HSE06//r2SCAN+rVV10 run on initially bare amorphous InGaZnO4 surface at an adsorbed HBr coverage of 3.4 nm⁻², removal of one surface atom as ZnBr2(g), 1.16 nm² surface cell (remark: not checked against measurements; a rebuilt layer, which a real surface needn't reach; an upper bound; one patch of a glass that a learned potential made) finished: E_rem, lowest value among the sites found, any ligands sourced from the surface = 3.22 eV
r2SCAN+rVV10 run on initially bare Cu(110), after adsorbing 2.8 F per nm², removal of one surface atom as Cu(g), 0.72 nm² cell (remark: not checked against measurements; an upper bound) finished: E_rem, lowest value among the sites found, any ligands sourced from the surface = 4.63 eV
RPBE//r2SCAN+rVV10 run on initially bare Mo(110), after adsorbing 4.8 Br per nm², removal of one surface atom as Mo(g), 0.84 nm² cell (remark: not checked against measurements; an upper bound) finished: E_rem, lowest value among the sites found, any ligands sourced from the surface = 6.60 eV
HSE06//r2SCAN+rVV10 run on clean p(2×2)-reconstructed Si(100) surface with asymmetric (buckled) dimers after uptake of 16.9 F atoms/nm², removal of one surface atom as SiF2(g), 1.18 nm² surface cell (remark: not checked against measurements; a rebuilt layer, which a real surface needn't reach; an upper bound) finished: E_rem, lowest value among the sites found, any ligands sourced from the surface = 1.40 eV
rev-vdW-DF2//r2SCAN+rVV10 run on Si0.5Ge0.5(100), with OH on each dimer's Si and H on its Ge, on alternate sides of the row, removal of one surface atom as Si(g), 1.23 nm² surface cell (remark: not checked against measurements; an upper bound; one random arrangement of the alloy) finished: E_rem, lowest value among the sites found, any ligands sourced from the surface = 5.86 eV
rev-vdW-DF2//r2SCAN+rVV10 run on rearranged F-containing amorphous Al2O3 after adsorption of 3.6 HF/nm², removal of one surface atom as AlF3(g), 1.11 nm² surface cell (remark: not checked against measurements; a rebuilt layer, which a real surface needn't reach; an upper bound; one patch of a glass that a learned potential made) finished: E_rem, lowest value among the sites found, any ligands sourced from the surface = 3.19 eV
RPBE//r2SCAN+rVV10 run on F-substituted m-HfO2(-111), initially bare, with 3.1 O per nm² removed and 2 F added for each, removal of one surface atom as HfF4(g), 1.31 nm² surface cell (remark: not checked against measurements; an upper bound) finished: E_rem, lowest value among the sites found, any ligands sourced from the surface = 3.22 eV
RPBE//r2SCAN+rVV10 run on Al(110) slab, initially bare, with Br surface coverage of 8.9 atoms per square nanometre, removal of one surface atom as AlBr3(g), 0.90 nm² surface cell (remark: not checked against measurements; a rebuilt layer, which a real surface needn't reach; an upper bound) finished: E_rem, lowest value among the sites found, any ligands sourced from the surface = 0.22 eV
rev-vdW-DF2//r2SCAN+rVV10 run on Cl-substituted m-ZrO2(-111), initially bare, with 5.3 O per nm² removed and 2 Cl added for each, removal of one surface atom as ZrCl4(g), 1.33 nm² surface cell (remark: not checked against measurements; a rebuilt layer, which a real surface needn't reach; an upper bound) finished: E_rem, lowest value among the sites found, any ligands sourced from the surface = 1.07 eV
rev-vdW-DF2//r2SCAN+rVV10 run on initially bare Ru(0001), after adsorbing 7.9 H per nm², removal of one surface atom as Ru(g), 0.76 nm² cell (remark: not checked against measurements; an upper bound) finished: E_rem, lowest value among the sites found, any ligands sourced from the surface = 8.74 eV
RPBE//r2SCAN+rVV10 run on initially bare TiN(100), after adsorbing 11.2 O per nm², removal of one surface atom as TiO2(g), 0.71 nm² cell (remark: not checked against measurements; a rebuilt layer, which a real surface needn't reach; an upper bound; the slab may be too thin) finished: E_rem, lowest value among the sites found, any ligands sourced from the surface = 6.96 eV
RPBE//r2SCAN+rVV10 run on clean p(2×2)-reconstructed Ge(100) surface with asymmetric (buckled) dimers after uptake of 12.5 O atoms/nm², removal of one surface atom as Ge(g), 1.28 nm² surface cell (remark: not checked against measurements; a rebuilt layer, which a real surface needn't reach; an upper bound) finished: E_rem, lowest value among the sites found, any ligands sourced from the surface = 4.77 eV
r2SCAN+rVV10 run on rutile-type TiO2(110) slab with 2.6 HCl per nm² adsorbed on its originally bare surface, removal of one surface atom as H2O(g), 1.15 nm² surface cell (remark: not checked against measurements; an upper bound; sensitive to the slab's thickness) finished: E_rem, lowest value among the sites found, any ligands sourced from the surface = 2.30 eV
rev-vdW-DF2//r2SCAN+rVV10 run on initially bare Au(100), after adsorbing 3.0 Br per nm², removal of one surface atom as Au(g), 1.34 nm² cell (remark: not checked against measurements; an upper bound) finished: E_rem, lowest value among the sites found, any ligands sourced from the surface = 3.62 eV